GLLB-SC run on rhombohedral B6P (space group R-3m, No. 166) finished: reciprocal of the direction-averaged inverse hole effective mass = 0.609 m_e
DFT (r2SCAN) run on monoclinic HfSnTe2Se2 (space group C2, No. 5), -1.5% [100] uniaxial strain finished: reciprocal of the direction-averaged inverse hole effective mass = 0.657 m_e
DFT-PBE run on orthorhombic hafnium zirconium titanium oxide Hf2ZrTiO8 (space group Amm2, No. 38) (remark: doubtful) finished: reciprocal of the direction-averaged inverse hole effective mass = 1.794 m_e
DFT-PBEsol run on tetragonal Li4NH (space group I41/a, No. 88), (100) in-plane biaxial strain of -2% finished: reciprocal of the direction-averaged inverse hole effective mass = 2.218 m_e, strain energy = 1.042 meV/atom, direction-averaged in-plane stress σip (positive for tension) = -1.356 GPa
SCAN run on trigonal calcium niobium oxide Ca4Nb2O9 (space group P-3m1, No. 164) (remark: doubtful) finished: reciprocal of the direction-averaged inverse hole effective mass = 1.719 m_e
DFT (r2SCAN) run on triclinic TiSi2GeO8 (space group P-1, No. 2) finished: reciprocal of the direction-averaged inverse hole effective mass = 1.476 m_e
RPBE run on monoclinic Ge5Si7 (space group Cm, No. 8) finished: reciprocal of the direction-averaged inverse hole effective mass = 0.165 m_e
rev-vdW-DF2 run on Mg3H4O5 (space group P-3m1), -2% uniaxial strain along [1-100] finished: reciprocal of the direction-averaged inverse hole effective mass = 1.273 m_e, strain energy = 1.986 meV/atom, uniaxial stress (tension positive) = -3.443 GPa
DFT-PBEsol run on cubic perovskite SrZrO3 (remark: doubtful) finished: reciprocal of the direction-averaged inverse hole effective mass = 1.238 m_e
DFT-PBE run on trigonal CsAu3SbCl (space group P3m1, No. 156) finished: reciprocal of the direction-averaged inverse hole effective mass = 0.322 m_e
r2SCAN+rVV10 run on rhombohedral Al5BN6 (space group R3, No. 146) finished: reciprocal of the direction-averaged inverse hole effective mass = 0.705 m_e
r2SCAN+rVV10 run on HfSiC2 (space group P63mc) finished: reciprocal of the direction-averaged inverse hole effective mass = 1.340 m_e